Compound; Case; Method; Remark; Result
H_i in amorphous InGaZnO4 with a low mass density of 5.24 g/cm³; E_F at CBM, ½H2 as reference state, 168-atom structure no. 8; r2SCAN meta-GGA; "a learned potential made the glass; not checked against measurements; includes a lasting rearrangement of the glass"; formation energy at the most stable site (charge -1, as a hydroxyl beside two trapped electrons) 0.22 eV
H interstitial in amorphous In-Ga-O (In:Ga = 1:5); E_F at CBM, ½H2 as reference state, 180-atom structure no. 7; r2SCAN meta-GGA; "a learned potential made the glass; not checked against measurements"; "formation energy at the most stable site (charge +1) -0.70 eV; formation energy at the most stable site (charge -1, counting only the hydride at -1) 0.57 eV"
oxygen vacancy in amorphous In–Ga–Zn–O (In:Ga:Zn = 1:1:2); E_F at CBM, ½O2 as reference state, 162-atom structure no. 7; HSE06 (relaxed in HSE06); "a learned potential made the glass; not checked against measurements"; "formation energy at the most stable site (charge +2) 2.46 eV; formation energy at the most stable site (charge 0) 2.61 eV"
oxygen vacancy (V_O) in amorphous indium zinc oxide with In:Zn = 2:1; E_F at CBM, ½O2 as reference state, 168-atom structure no. 7; DD-PBE0; "a learned potential made the glass; not checked against measurements"; "formation energy at the most stable site (charge +2) 2.00 eV; formation energy at the most stable site (charge 0) 2.26 eV"
interstitial hydrogen in amorphous indium gallium zinc oxide (In:Ga:Zn = 10:1:1); E_F at CBM, ½H2 as reference state, 177-atom structure no. 6; HSE06 hybrid DFT; "a learned potential made the glass; not checked against measurements"; "formation energy at the most stable site (charge +1) -1.57 eV; formation energy at the most stable site (charge -1, counting only the hydride at -1) 0.68 eV"
interstitial H in amorphous In-Ga-Zn oxide (In:Ga:Zn = 3:1:1); 168-atom sample no. 8, Fermi level at the conduction band minimum, against ½H2; r2SCAN meta-GGA; "a learned potential made the glass; not checked against measurements; the trap may ionise in a larger cell"; formation energy at the most stable site (charge -1, as a hydroxyl beside two trapped electrons) 0.53 eV
H interstitial in amorphous Ga-Zn-O (Ga:Zn = 1:5); E_F at CBM, ½H2 as reference state, 150-atom structure no. 7; HSE06 hybrid DFT; "a learned potential made the glass; not checked against measurements"; "formation energy at the most stable site (charge +1) -0.97 eV; formation energy at the most stable site (charge -1, counting only the hydride at -1) 0.35 eV"
oxygen vacancy in amorphous In–Ga–Zn–O (In:Ga:Zn = 4:2:3); E_F at CBM, ½O2 as reference state, 168-atom structure no. 6; HSE06 (relaxed in HSE06); "a learned potential made the glass; not checked against measurements"; formation energy at the most stable site (charge 0) 2.40 eV
oxygen vacancy in amorphous In–Ga–Zn–O (In:Ga:Zn = 2:1:3); E_F at CBM, ½O2 as reference state, 162-atom structure no. 7; DD-PBE0; "a learned potential made the glass; not checked against measurements"; "formation energy at the most stable site (charge +2) 2.91 eV; formation energy at the most stable site (charge 0) 2.63 eV"
oxygen vacancy in amorphous In–Ga–Zn–O (In:Ga:Zn = 2:1:1); E_F at CBM, ½O2 as reference state, 171-atom structure no. 2; r2SCAN meta-GGA; "a learned potential made the glass; not checked against measurements"; formation energy at the most stable site (charge 0) 2.83 eV
H interstitial in amorphous In-Ga-O (In:Ga = 1:1); E_F at CBM, ½H2 as reference state, 180-atom structure no. 6; HSE06 hybrid DFT; "a learned potential made the glass; not checked against measurements"; "formation energy at the most stable site (charge +1) -1.03 eV; formation energy at the most stable site (charge -1, counting only the hydride at -1) 0.96 eV"
oxygen vacancy in amorphous In–Ga–Zn–O (In:Ga:Zn = 1:1:4); E_F at CBM, ½O2 as reference state, 156-atom structure no. 2; HSE06 hybrid DFT; "a learned potential made the glass; not checked against measurements; corrected for the glass's own relaxation"; formation energy at the most stable site (charge +2) 1.96 eV
oxygen vacancy (V_O) in amorphous gallium zinc oxide with Ga:Zn = 2:1; mean over samples, Fermi level at the conduction band minimum, against ½O2; HSE06 (relaxed in HSE06); "a learned potential made the glass; not checked against measurements"; "formation energy at the most stable site (charge +2) 3.42 eV; formation energy at the most stable site (charge 0) 2.78 eV"
interstitial H in amorphous In-Ga-Zn oxide (In:Ga:Zn = 1:3:2); 168-atom sample no. 4, Fermi level at the conduction band minimum, against ½H2; HSE06 (relaxed in HSE06); "a learned potential made the glass; not checked against measurements"; "formation energy at the most stable site (charge +1) -0.70 eV; formation energy at the most stable site (charge -1, counting only the hydride at -1) 0.46 eV; formation energy at the most stable site (charge -1, as a hydroxyl beside two trapped electrons) -0.32 eV"
interstitial hydrogen in amorphous indium gallium zinc oxide (In:Ga:Zn = 1:2:1); E_F at CBM, ½H2 as reference state, 171-atom structure no. 2; r2SCAN meta-GGA; "a learned potential made the glass; not checked against measurements"; "formation energy at the most stable site (charge +1) -1.23 eV; formation energy at the most stable site (charge -1, counting only the hydride at -1) 0.78 eV"
interstitial H in amorphous Ga2O3; 180-atom sample no. 2, Fermi level at the conduction band minimum, against ½H2; HSE06 (relaxed in HSE06); "a learned potential made the glass; not checked against measurements; includes a lasting rearrangement of the glass"; formation energy at the most stable site (charge -1, as a hydroxyl beside two trapped electrons) 0.02 eV